[optB88-vdW] TaNbGe2Si2 (C2/m): theoretical band gap = 0.00 eV
[DFT (PBEsol)] Cs2HfF6 (cesium hexafluorohafnate) (P-3m1): theoretical band gap = 7.39 eV
[HSE06 hybrid DFT] Cs3Au2I (Immm): theoretical band gap = 3.25 eV
[RS-DDH+SOC] K2TiWN4 (I-4): theoretical band gap = 3.15 eV
[MN15-L] ZnAl2Se4 (zinc aluminum selenide) (I-42m), ε_biax = +1% in the (110) plane: theoretical band gap = 2.81 eV [experiment: unstrained ZnAl2Se4 (phase not stated): band gap 3.68 eV (single crystal, 10 K, direct, A exciton series limit, E||c, excitonic reflection spectra)]
[HSE12] WSe3 (tungsten triselenide) (Pm-3m): theoretical band gap = 0.00 eV
[MVS] AgCl (silver chloride) (P4_2/mnm): theoretical band gap = 1.95 eV [experiment: AgCl (phase not stated): band gap 3.2 eV (50 K)]
[HSE03+SOC] Hf2GeN (P63/mmc): theoretical band gap = 0.00 eV
[DD-r²SCANH] BeO (F-43m), +1.5% biaxial strain in the (001) plane: theoretical band gap = 10.33 eV [experiment: unstrained BeO (bromellite, P63mc): band gap 10.2 eV]
[HSE06+D3] Al2S2ClBr (Cm): theoretical band gap = 4.45 eV
[HSE06 hybrid DFT] BaAuGaSn2 (I4mm): theoretical band gap = 0.00 eV
[HSE06 hybrid DFT] LaCo2SnSi (I4mm), lattice fixed to that of LaCo2SiGe: theoretical band gap = 0.00 eV
[DFT (PBEsol)] HfNb3Ru2Zn2 (I4mm): theoretical band gap = 0.00 eV
[SCAN] α′-Ag3In: theoretical band gap = 0.00 eV
[HSE06 hybrid DFT] LaPtAl4Ge2 (R-3m): theoretical band gap = 0.00 eV
[mBEEF] Sr2Au2AsPO8 (Amm2): theoretical band gap = 1.79 eV